First-principles data

We ran PET-OMAD-S (machine-learned potential) on Au3Ge in Pm-3m and found that its formation energy is 0.1 eV per atom. We ran BEEF-vdW on Ta2GeSi3 in P4mm and found that its formation energy is -0.3 eV per atom.